{"compound": "RuAl", "space_group": "Pm-3m", "system": "randomly placed Cl atoms on Ru sites, 11.8 per 100 lattice sites, or 24% of the Ru sites", "method": "r2SCAN on PBEsol geometries", "remark": "the lattice partly rebuilt itself on relaxing", "Fermi-level DOS per atom [states/(eV atom)]": 0.32}